Simulation summary

Task: estimate the LAK on r2SCAN geometries result for Ge (Fd-3m) with B on 0.781% of the Ge sites (3.4×10²⁰ cm⁻³) (periodic array of neutral dopants, at the undoped r2SCAN lattice, no spin-orbit coupling, conduction band edge taken at L) (remark: not checked against measurements).
Answer: change in VBM energy due to doping, with the host atom cores as reference 0.031 eV, band-unfolding weight of the VBM state 99 %, proportion of the VBM wavefunction residing on B 0.7 %, shift of the conduction band minimum on doping, referenced to the host atomic cores 0.012 eV, conduction-band-edge spectral weight after doping 99 % and CBM weight on B 0.6 %

Q: What does ωB97M-V//r2SCAN+rVV10 give for H2 on the 2×1 reconstructed Si(100) surface terminated by one F per dimer atom (adsorbed as the whole molecule, 0.85 per square nanometre) (remark: not checked against measurements)?
A: The electronic adsorption energy ΔE_ads, exothermic negative is -0.11 eV.

Q: What does DD-PBE0 on HSE06 geometries give for a nearest-neighbor O_N–V_Ga pair in wurtzite gallium nitride [P63mc] (charge +1, spin 3/2, about Cs symmetry, nucleus: Ga with 4 N at 1.93 to 1.95 Å, 1.93 Å from the atom with the most spin) (remark: a state with opposed spins is lower; the ground state is unsure; the isotropic part lacks core polarization)?
A: The Fermi contact term for ⁶⁹Ga is -32.2 MHz and the dipolar hyperfine coupling T(⁶⁹Ga) (A∥ = A_iso + 2T) is 0.28 MHz.

Task: estimate the PBE0-D3(BJ) result for the gas-phase reaction GaMe2I → GaMe2 + I (remark: not checked against measurements).
Answer: BDE at 298 K 328.6 kJ mol⁻¹ and ΔS of reaction at T = 298 K and p = 1 bar 129 J/(mol K)

Q: What does PBE0-D3(BJ)//ωB97X-D3(BJ) give for gas-phase negative ion formation via e⁻ + ZrCl(NH2) → Zr(NH2)⁻ + Cl (remark: not checked against measurements; a ground state's spin is unsure)?
A: The 0 K thermochemical threshold energy is 4.77 eV.

Task: estimate the HISS result for F on O's site in amorphous In-Ga-Zn oxide (In:Ga:Zn = 5:1:3) (at an O site originally bonded to Ga at 1.88 Å, In at 2.16 Å, In at 2.18 Å, In at 2.23 Å, Fermi level at the conduction band minimum, against ½F2 and ½O2) (remark: a learned potential made the glass; not checked against measurements; one site in one model).
Answer: formation energy of the defect in the +1 charge state -0.94 eV

Q: What does transition-state theory with Eckart tunneling on r2SCAN-D4//ωB97X-D3(BJ) give for the gas-phase oxidative addition of N2H4 to RhCl(PF3) to form Rh(NH2)2Cl(PF3) (remark: the same calculation in ωB97M-V missed its lab check on rates; needs a change of spin, so may be far slower; may be far slower at low pressure; a path in another spin may be far faster)?
A: The log10(k_∞/cm³ molecule⁻¹ s⁻¹) at 100 °C on the triplet surface is -14.1, the log10(k_∞/cm³ molecule⁻¹ s⁻¹) at 200 °C on the triplet surface is -14.1, the log10(k_∞/cm³ molecule⁻¹ s⁻¹) at 300 °C on the triplet surface is -14.0 and the log10(k_∞/cm³ molecule⁻¹ s⁻¹) at 400 °C on the triplet surface is -13.9.

Task: estimate the r2SCAN meta-GGA result for an In atom (bonded to 5 O; 2.61 Å from the defect) at interstitial H (charge +1; as a hydroxyl; nearest metals Zn at 2.2 Å, Ga at 2.3 Å, In at 2.4 Å, In at 2.6 Å and Zn at 2.7 Å) in amorphous InGaZnO4 (remark: not checked against measurements; a learned potential made the glass; without the cell's charged background, about 0.2 eV higher per unit of positive charge; with the core hole its sign may differ).
Answer: In 1s BE shift (initial state only) vs. mean In BE of the defect-free film 0.28 eV and initial-state contribution to the In 1s binding energy shift, referenced to the same atom with no defect present 0.17 eV

Task: estimate the r2SCAN-D4//ωB97X-D3(BJ) result for the gas-phase dissociative ionization e⁻ + GaHFCl → GaFCl + H⁺ + 2 e⁻ (remark: not checked against measurements).
Answer: 0 K thermochemical threshold energy 16.82 eV

Task: estimate the transition-state theory on r2SCAN+rVV10 result for bis(ethylcyclopentadienyl)ruthenium adsorbed on a full inhibitor layer of trimethoxy(propyl)silane (bound by Si(nPr)(OMe)3 + H* → SiC5H13O2* + CH4O; 1.8 per nm²) on TiN(111), with a full layer of O in the places of the next N, and H on one O in three (1.62 nm² cell, gas at 10 Pa) (remark: not checked against measurements; with estimated vibrations).
Answer: log10 θ_eq of the intact molecule at 250 °C, neglecting reactions -7.1

Q: What does optB88-vdW//rev-vdW-DF2 give for the reaction CH2C(CH)CH2* + O* → CH2C(C)CH2* + OH* on Ru(10-15) (remark: not checked against measurements)?
A: The ΔE of reaction with adsorbates at infinite separation is -0.42 eV.

Q: What does DFT (PBEsol) give for Ni5Ga3 [Cmmm] (with the a axis shorter than b) (remark: not checked against measurements)?
A: The squared Drude plasma frequency (ħω_p)² along a is 19.7 eV², the b-axis Drude plasma energy squared is 13.8 eV² and the squared Drude plasma frequency (ħω_p)² along c is 15.4 eV².

Q: What does r2SCAN with semicore states give for an O atom (bonded to 2 In and 2 Ga at 1.87 to 2.54 Å) in amorphous In-Ga mixed oxide with a molar In-to-Ga ratio of 1:1 (undefected host, quenched structure no. 1) (remark: such values missed their lab check; a learned potential made the glass)?
A: The oxygen-17 quadrupolar coupling C_Q is 3.82 MHz.

Task: estimate the scalar-relativistic r2SCAN result for an isolated pair of neutral Mg and Cr atoms (lowest electronic state found, the interaction energy over the bare nuclei's repulsion) (remark: not checked against measurements).
Answer: screening function at an interatomic distance of 0.45 Å 0.0902, screening function at an interatomic distance of 0.5 Å 0.0733, screening function at an interatomic distance of 0.6 Å 0.0510, screening function at an interatomic distance of 0.7 Å 0.0378, screening function at an interatomic distance of 0.8 Å 0.0287 and screening function at an interatomic distance of 0.9 Å 0.0214

Task: estimate the DFT (PBEsol) result for the point defect Ga_C in 4H-silicon carbide (4H structure, defect on C_h with net charge +1 and 2 unpaired electrons) (remark: its small supercell probably lowers the symmetry; from a small supercell, whose images affect the defect strongly; sensitive to a small gap between the defect's levels).
Answer: minimum principal value of the onsite force-constant tensor Φ_ii of the gallium atom 13.8 eV/Å², middle eigenvalue of the on-site force-constant matrix of Ga 14.4 eV/Å² and largest eigenvalue of the on-site force-constant matrix of Ga 21.1 eV/Å²

Task: estimate the r2SCAN with half a core hole result for an O atom (of a hydroxyl; neighbours In at 2.15 Å (which has 5 O), In at 2.20 Å (6 O), Zn at 2.27 Å (5 O); H at 0.973 Å; 0.97 Å from the defect) at interstitial H (charge +1; as a hydroxyl; nearest metals Zn at 2.3 Å, In at 2.4 Å, In at 2.5 Å, Zn at 2.6 Å and In at 3.0 Å) in amorphous 5:1:6 indium-gallium-zinc oxide (broadening = 1 eV, energy calibrated to expt. ZnO peak) (remark: not checked against measurements; a learned potential made the glass).
Answer: peak absorption cross section at the oxygen K edge (1st peak out of 2) 1.14 Mb and σ_peak (O K-edge, 2nd of 2 peaks) 1.25 Mb

Q: What does PBE0-D3(BJ)/SMD//B3LYP-D4 give for H3O⁺-mediated hydrolysis of the Si–C bond of the SiC or SiCO model cluster Si(OH)3-C(SiH3)3 in water (microsolvated by 3 extra waters, 1 mol/L etchant, associative route) (remark: this method missed its lab check; a structure keeps a stray imaginary mode; probably too high, as the hydronium must stay beside the bond)?
A: The ΔG(INT) vs. separated reactants (adduct, 25 °C) is 91.3 kJ mol⁻¹.

Task: estimate the HSE06 on r2SCAN geometries result for Fe on B's site at the coherent twin boundary on (111) in boron nitride (BN) [F-43m] (rotational twin, charge state 0) (remark: not checked against measurements; the reference site may not be converged; the guest's magnetic state differs between sites; this method finds another magnetic state).
Answer: ΔE_seg (site adjacent to the fault plane, nearest position, negative = segregation favored) -0.332 eV and minimum segregation energy among sites near the fault, negative if attractive -0.413 eV

Task: estimate the r2SCAN ΔSCF on r2SCAN+rVV10 geometries result for a C atom (in C11H25HfN3; bonded to 3 H and N; 3.5 Å above the adsorbate-free surface's top heavy atom) of reacted HfCp(NMe2)3 (turned into C11H25HfN3 (with H2 from the slab, on O)) on α-quartz SiO2(0001) with 9.7 geminal silanols per nm² (coverage 0.70 per nm²) (remark: not checked against measurements; other products may be lower).
Answer: XPS C 1s chemical shift referenced to C bonded to 3 H and one N in gaseous tris(dimethylamido)cyclopentadienylhafnium 1.64 eV, initial-state component of the C 1s chemical shift with respect to C with one N and 3 H neighbours in cyclopentadienyl tris(dimethylamino)hafnium vapour 2.06 eV and final-state (relaxation) contribution to the C 1s binding-energy shift vs C bound to 3 H and one N in gaseous CpHf(NMe2)3 -0.42 eV

Task: estimate the r2SCAN+rVV10 result for wurtzite-structure GaN with 33.3% of its cation sites occupied by Y (film orientation (0001), -2% biaxial strain, Ga32Y16N48 simulation cell, one quasi-random structure).
Answer: cell volume normalised by the number of cation sites 25.99 Å^3, c/a ratio 1.626, ⟨u⟩ 0.3800 and average in-plane normal stress, (σ_1 + σ_2)/2, tension positive -4.7 GPa

Q: What does r2SCAN meta-GGA give for an adatom of silicon on the Si-terminated (101) facet of NiSi in the MnP structure (most stable rearrangement of the surface atoms found with 1×1 periodicity) (remark: not checked against measurements; this form of the face wouldn't be stable in equilibrium)?
A: The E_f^eff at 300 °C (relative to stoichiometric bulk) is -0.23 eV.

Q: What does ωB97M-V//ωB97X-D3(BJ) give for gaseous MoCl3I (name: trichloroiodomolybdenum)?
A: The spin multiplicity of the ground state is 3.

Task: estimate the RPBE//r2SCAN+rVV10 result for the reaction HF(g) → HF(surface, split or whole) on β-Ga2O3 (010) facet (fluorinated, rearranged, F in terminal and bridging positions) after an areal HF uptake of 2.9 nm⁻² (simulation cell with a 1.37 nm² cross-section parallel to the surface) (remark: not checked against measurements; a rebuilt layer, which a real surface needn't reach).
Answer: mean ΔE_rxn from zero up to this coverage -0.56 eV and incremental reaction energy, averaged from 1.5 per nm² up to this coverage -0.76 eV

Q: What does LAK on r2SCAN geometries give for an O atom (bonded to 1 In, 1 Ga and 1 Zn; 3.27 Å from the defect) at interstitial H (charge -1; as a hydroxyl; nearest metals Zn at 2.3 Å, In at 2.5 Å, In at 2.8 Å, Zn at 2.8 Å and Ga at 3.1 Å) in amorphous 1:1:2 indium-gallium-zinc oxide (remark: such values missed their lab check; a learned potential made the glass; it may ionize in a larger cell; metals trap two of the electrons, and in HSE06 such forms are almost never as stable as charge +1; includes a lasting rearrangement of the glass)?
A: The oxygen-17 quadrupolar coupling C_Q is -2.70 MHz.

Q: What does RPBE give for a pseudomorphic Re overlayer on Pt(110) (remark: the same calculation in r2SCAN+rVV10 missed its lab check on wetting)?
A: The film growth energy per atom for ML 1 with unstrained bulk metal as the reference (negative sign = wetting) is 0.91 eV, the change in surface free energy from the first ML at 0 K, with the metal chemical potential set to the bulk metal is 1.29 J/m², the −E_ads per atom for the first monolayer, relative to free atoms (positive = bound) is 6.13 eV and the burial energy per atom of the first monolayer, below the substrate's top layer is -0.97 eV.

Q: What does ωB97M-V//ωB97X-D3(BJ) give for the gas-phase dissociative ionization e⁻ + GaMe(hfac) → Ga(hfac) + CH3⁺ + 2 e⁻ (hfac: hexafluoroacetylacetonato) (remark: not checked against measurements)?
A: The 0 K thermochemical threshold energy is 11.07 eV.

Task: estimate the r2SCAN ΔSCF on HSE06 geometries result for an O atom (bonded to 1 Sn at 1.92 Å and 2 In at 2.15 to 2.18 Å; bonded to the added Sn; 1.1 Å into the amorphous InGaZnO4 from the interface) at Sn on Ga's site with added H (charge +2; 3.1 Å into the amorphous InGaZnO4 from the interface) in a stack of a-SiO2/a-InGaZnO4 stack (remark: atoms' shifts narrowly missed their lab check; one small model of the interface).
Answer: ΔBE(O 1s) vs. the interior mean of defect-free amorphous InGaZnO4 0.74 eV

Q: What does r2SCAN molecular dynamics give for the recoil ejection of Cl from the surface of initially bare W(110), then modified (added Cl: 4.7 per nm²) (kick along the outward normal to the Cl atom, which has 3 Cl-W bonds to the surface and is outermost, 0.85 nm² cell at 0 K) (remark: this method missed its lab check on differences between elements' cohesive energies)?
A: The threshold recoil energy E_th is 4.33 eV and the recoil threshold energy normalised by the frozen-atom removal energy is 1.02.

Q: What does r2SCAN+rVV10 give for butanethiol adsorbed on H/Co(0001) (θ = 1 ML, fcc hollows) (cell footprint 0.84 nm²)?
A: The supercell dipole moment change due to adsorption, positive when the positive end points to the vacuum is -0.01 e Å, the work function change upon adsorption is 0.03 eV, the shift in the adsorption energy due to zero-point vibrations is 0.01 eV and the ΔS_ads^harm at 250 °C, 1 bar is -163 J/(mol K).

Task: estimate the r2SCAN meta-GGA result for a Zn atom (neighbours O at 1.93, 2.00 and 2.01 Å; H at 1.65 Å; nearest metal Zn at 2.66 Å; 1.65 Å from the defect) at an O vacancy holding one H (charge -1; as H on metal; the missing O was bonded to 2 Ga and 1 Zn; nearest metals Ga at 1.6 Å, Ga at 1.7 Å, Zn at 2.1 Å, Zn at 2.6 Å and Zn at 3.5 Å) in amorphous Ga-Zn mixed oxide with a molar Ga-to-Zn ratio of 1:2 (remark: such values missed their lab check; a learned potential made the glass; metals trap two of the electrons, and in HSE06 such forms are almost never as stable as charge +1).
Answer: ⁶⁷Zn quadrupolar coupling constant C_Q 19.4 MHz and η (EFG) 0.57

Task: estimate the r2SCAN+rVV10 result for the reaction Hf(NEtMe)4 → HfC12H32N4(H)* (in which the surface's O-H bond parts, with what it took from the surface in brackets; Hf(NEtMe)4 = tetrakis(ethylmethylamido)hafnium) at a full inhibitor layer of acetylacetone (enol) (bound by Hacac + OH* → C5H7O2* + H2O; 3.3 per nm²) on a-HfO2 (6.7 OH/nm²) (cell footprint 1.19 nm²) (remark: not checked against measurements; crowded by its periodic images; one patch of a glass that a learned potential made).
Answer: surface reaction barrier starting from the adsorbed state 1.36 eV

Q: What does r2SCAN meta-GGA give for titanium-doped wurtzite Al0.67Sc0.33N (6.25% of the cation sites) with 2.08% compensating cation vacancies (unstressed, one Al28Sc16Ti3N48 SQS, uniform polarity inversion across the flat-layer hexagonal state) (remark: the same calculation in r2SCAN+rVV10 missed its lab check; real films switch at far lower fields)?
A: The forward-switching intrinsic E_c, from the steepest gradient of the energy–polarization path is 8.2 MV/cm and the E_c (intrinsic, max. path slope, backward) is 7.7 MV/cm.